First-principles data

Calculations on a two-dimensional (2D) nanosheet of MoReS$_2$Se$_2$ [P2$_1$/m, no. 11] (1 layer) with PBE+D3(BJ) yield a work function Φ of 4.35 eV.
With RPBE, we obtain for the (111) surface of C [Fd-3m] (8.2 Å film, hydrogen-capped) a VBM depth below vacuum of 3.58 eV.
With HSE06@PBE, we obtain for the (11$\bar{2}$0) face of BaTaSbO$_6$ [P312, no. 149] (5.4 Å film) a CBM depth below vacuum of 3.27 eV.
With r2SCAN+D3(BJ), we obtain for a two-dimensional (2D) nanosheet of ordered W$_{0.5}$Mo$_{0.5}$S$_{0.5}$Se$_{1.5}$ [Cm, no. 8] (2 layers) a direction-averaged hole mass m$_h$ (harmonic mean) of 1.317 mₑ.